Computed values

With r2SCAN+rVV10 shifted to the HSE06 gap, we obtain for Rb2Sr2NpS6 [C2/m] a long-wavelength limit of the optical refractive index n_∞ of 2.24, a high-frequency dielectric constant of 5.01, a refractive index n (λ = 589 nm) of 2.83, a Δn(λ → ∞) of 0.123, a refractive-index anisotropy at 589 nm of 0.611 and an energy at which direct absorption first reaches 1 per micrometre of 1.89 eV. Calculations on Ba2Zn [I4/mmm] with r2SCAN+rVV10 yield a spectral reflectance R(λ) at 450 nm of 42 %, a spectral reflectance R(λ) at 550 nm of 51 %, a spectral reflectance R(λ) at 633 nm of 60 % and a spectral reflectance R(λ) at 650 nm of 61 %. Calculations on Sr3Zn2In2 [C2/m] with DFT-r2SCAN yield an interband part of Im ε(ω) at a photon energy of 3 eV of 6.7 and an interband part of Im ε(ω) at a photon energy of 5 eV of 3.9. With r2SCAN+rVV10 shifted to the HSE06 gap, we obtain for C7H8N2O4 [P-1] a long-wavelength limit of the optical refractive index n_∞ of 1.68, a high-frequency dielectric constant of 2.83, a refractive index n (λ = 589 nm) of 1.72, a Δn(λ → ∞) of 0.266, a refractive-index anisotropy at 589 nm of 0.296 and an Abbe coefficient of 27. With DFT-r2SCAN, we obtain for Li3Au3In2 [R3m] a σ_abs/V for a small spherical nanoparticle in water at λ = 400–700 nm of 18 μm²/μm³ and a σ_abs/V for a small spherical nanoparticle in water at λ = 700–1350 nm of 3.1 μm²/μm³. Calculations on MgPd9Cu2 [P4/mmm] with DFT-r2SCAN yield an interband part of Im ε(ω) at a photon energy of 0.5 eV of 94, an interband part of Im ε(ω) at a photon energy of 0.75 eV of 53, an interband part of Im ε(ω) at a photon energy of 1 eV of 33, an interband part of Im ε(ω) at a photon energy of 1.25 eV of 26, an interband part of Im ε(ω) at a photon energy of 1.5 eV of 23 and an interband part of Im ε(ω) at a photon energy of 2 eV of 17. With DFT-r2SCAN, we obtain for Ba5Yb8Zn4O21 [I4/m] a ΔH_f of -2.9 eV atom⁻¹. With DFT-r2SCAN, we obtain for FeCo2 [P-3m1] an interband part of Im ε(ω) at a photon energy of 3 eV of 20 and an interband part of Im ε(ω) at a photon energy of 5 eV of 4.6.